We ran DFT (r2SCAN) on the neutral O vacancy in Ag4TeO5 (C2/c) and found that its vacancy-induced change in total magnetic moment is 0.00 μ_B.
We ran DFT (r2SCAN) on a neutral Ni vacancy in LaNi2Sb2 (P4/nmm) and found that its vacancy-induced change in total magnetic moment is 0.00 μ_B.
We ran DFT (r2SCAN) on the neutral In vacancy in AIS (R-3m) and found that its vacancy-induced change in total magnetic moment is 0.00 μ_B.
When the neutral Hg vacancy in BaHgTe2 (I4/mcm) is calculated with r²SCAN+rVV10, the vacancy-induced change in total magnetic moment is 0.00 μ_B.
We ran DFT (r2SCAN) on the neutral Se vacancy in Mg11As4Se5 (C2/m) and found that its vacancy-induced change in total magnetic moment is 0.00 μ_B.
We ran DFT (r2SCAN) on a neutral N vacancy in Sr15B4N14 (P4) and found that its vacancy-induced change in total magnetic moment is 1 μ_B.
We ran DFT (r2SCAN) on the neutral O vacancy in Nd4CuAl3O12 (P-1) (remark: 4f moments left out) and found that its vacancy-induced change in total magnetic moment is 0.00 μ_B.
When the neutral Ca vacancy in CaRh3As2 (C2/m) is calculated with DFT (r2SCAN), the vacancy-induced change in total magnetic moment is 0.00 μ_B.